Computed values

At the PBEsol level, Cu substituting for Nb in A15 Nb3Al (site fraction 1/24) shows a near-Fermi-level density of states (DOS, window half-width ≈ 0.4 eV) of 1.054 states/eV per atom.

At the HSE06 level, InAlAsSb [P3m1] shows a calculated widest band gap in the vicinity of the Fermi level of 0.395 eV and a calculated ε(lowest unoccupied) − ε(highest occupied) of 0.395 eV.

According to HSE06, a neutral O interstitial in Ti2Pt9Ge [P4/mmm] (24 atoms/cell) has a near-Fermi-level density of states (DOS, window half-width ≈ 0.4 eV) of 0.392 states/eV per atom.

According to HISS+SOC, the (11-20) surface of GaAl5 [P-6m2] (d_slab = 5.7 Å) has a near-Fermi-level density of states (DOS, window half-width ≈ 0.2 eV) of 0.305 states/eV per atom.

At the PBEsol level, Cu substituting for Fe (site 1 of 2) in Fe3Pd5 [P4/mmm] (16.7% Cu-doped) shows a cell length a of 2.707 angstrom, a lattice parameter c of 14.79 angstrom, an average distance from the dopant site to its 12 nearest neighbors of 2.631 angstrom and a relative change in mean atomic volume of -0.205 %.

According to LAK, Sr5TaSb3O15 [P3m1] (remark: doubtful: it includes the strain energy of another functional's geometry) has a mixing energy relative to Sr5Ta4O15 and Sr5Sb4O15 in the P-3m1 structure of -2.553 meV/atom.

According to r²SCAN+D3(BJ), Br substituting for Se (site 4 of 4) in TaW3Se8 [Imm2] (site fraction 1/16) has a near-Fermi-level density of states (DOS, window half-width ≈ 0.4 eV) of 0.184 states/eV per atom.

According to HSE06, the (11-20) surface of Sr2PdGa3 [P-6m2] (d_slab = 4.3 Å) has a calculated electronic band gap of 0.0 eV.